Simulation summary

formula; space group; theory; remark; result
Cu2CoMnO4; P2/m, #10; r2SCAN+U; -; "maximum magnetic moment on an individual atom 2.83 Bohr magnetons; magnetization 0.00 T; energy of the lowest non-ferromagnetic order relative to the ferromagnetic state -7 meV per magnetic atom"
Ta3MoS8; Cm; r2SCAN+rVV10; the magnetic order is undecided; magnetic moment 0.08 μ_B/atom
ZnNiP2S6(010) slab; Cc, #9; r2SCAN+rVV10; -; surface energy per unit area 0.64 J/m²
Ba38LaMoBi16O16(101) slab; I4/mmm, #139; r2SCAN+rVV10; -; surface energy per unit area 0.60 J/m²